## CsGeTaS5 (P-1), at 1 GPa
PET-OMat-S (machine-learned potential) results
volume: 27.0 Å³/atom

## MgCuSn2 (Cmcm)
PET-OMat-S (machine-learned potential) results
bulk modulus: 53 GPa

## Ga2Al3P5 (R3m)
r2SCAN results
lattice constant a: 3.864 Å
lattice constant c: 47.31 Å
density: 3.056 g/cm³
mean distance to the nearest neighbour: 2.365 Å

## Y2Cu2Ga (Cmmm)
r2SCAN results
density of states within about 0.2 eV of the Fermi level: 0.590 states/eV per atom